## CdZnO2 [P3m1], (11-20) surface, 3.4 Å film
PBE+D4 results
remark: doubtful: it includes the strain energy of another functional's geometry
surface energy γ: 0.80 J/m^2

## hexagonal ZnTe [P6$_3$mc], neutral Te monovacancy, 36-atom cell, Te-rich growth conditions
GGA-PBEsol results
E$_f$: 3.13 eV

## BiSbSe$_2$Te, two-dimensional structure
GGA-PBE results
ionization potential (IP): 5.65 eV

## NiCu$_2$ [I4/mmm], (001) facet, t$_{film}$ = 21.1 Å
PW91 results
surface energy γ: 1.84 J/m^2

## bcc Au, (001) facet, t$_{film}$ = 8.3 Å
GGA-PBE results
density of states within about 0.2 eV of the Fermi energy: 0.319 states/eV per atom

## beta-Nb2N [P-31m], B substituting for N (site 2 of 2), 11.1% B
DFT-LDA results
density of states within about 0.4 eV of the Fermi energy: 0.386 states/eV per atom

## GeSiCSn [Pm], neutral Si vacancy (next to 4 Ge), 24-atom cell, from the pure elements
r2SCAN+SOC results
remark: doubtful: it includes the strain energy of another functional's geometry
E$_f$: 0.65 eV

## Ni$_9$Al$_2$Ge [P-3m1]
SevenNet-l3i5 (machine-learned potential) results
frequency of the lowest Γ-point optical mode (negative values denote imaginary frequencies): 95.84 cm⁻¹

## LiAl [I4$_1$/amd], Ga substituting for Li, biaxial ε$_∥$ = -0.75% on (001), doping level 1/16
DFT-LDA results
density of states within about 0.4 eV of the Fermi energy: 0.201 states/eV per atom

## Ti$_2$AlN$_3$ [P-1], neutral Al monovacancy, supercell of 36 atoms
revTPSS results
density of states within about 0.4 eV of the Fermi energy: 0.235 states/eV per atom

## In$_5$AlAsSb$_5$ [P1]
GGA-PBE results
average volume per atom: 34.4 Å³/atom

## rutile SnO2 [P42/mnm], (001) surface, 9.6 Å film
r²SCAN results
EA: 5.78 eV
experimental value: SnO2 (P42/mnm): electron affinity 5 eV